At the r²SCAN on r²SCAN+rVV10 geometries level, a free-standing α-PbO2-type (Pbcn) TiO2(001) slab with 2 cation layers (hkl relative to a 4.5 Å × 5.5 Å × 4.9 Å cell, unpassivated) (remark: not checked against measurements; the film left that phase as it relaxed, and what it became depends on the search; these methods wrongly put other TiO2 phases below rutile) shows an E − E_bulk(rutile, P42/mnm) of 720.6 meV per cation.